When Co4Ni15Al (P4/mmm) is calculated with DFT-r2SCAN, the E_f is -0.07 eV/atom.
We ran r2SCAN+U on the barium manganese niobium oxide Ba2MnNbO6 (C2/c, #15) and found that its elastic stiffness constant C11 is 287 GPa, its elastic stiffness constant C12 is 89.8 GPa, its elastic stiffness constant C13 is 81.2 GPa, its elastic stiffness constant C22 is 242 GPa, its elastic stiffness constant C23 is 70.1 GPa and its elastic stiffness constant C33 is 284 GPa.